Formula & Case & Method & Remark & ΔE relative to AbA BcB stacking at -2 V/nm [meV per unit cell] & ΔE relative to AbA BcB stacking at -1 V/nm [meV per unit cell] & ΔE relative to AbA BcB stacking at -0.4 V/nm [meV per unit cell] & ΔE relative to AbA BcB stacking at 0 V/nm [meV per unit cell] & ΔE relative to AbA BcB stacking at 0.4 V/nm [meV per unit cell] & ΔE relative to AbA BcB stacking at 1 V/nm [meV per unit cell] \\
\hline
parallel vdW bilayer with the lower MoS2 layer on AbA sites and the upper WS2 layer on CaC sites & sites lettered from the bottom, anions in capitals, strained to a common lattice, in an applied vertical field D/ε0, positive upward, atoms held fixed & LDA & not checked against measurements & 0.00 & -0.77 & -1.23 & -1.54 & -1.85 & -2.31 \\
bilayer of WSSe (Se-W-S from the bottom) on WSSe (S-W-Se from the bottom) midway between AbA BcB and AbA CaC stacking & sites lettered from the bottom, anions in capitals, in an applied vertical field D/ε0, positive upward, atoms held fixed & LDA & not checked against measurements & 16.53 & 16.31 & 16.18 & 16.08 & 15.98 & 15.84 \\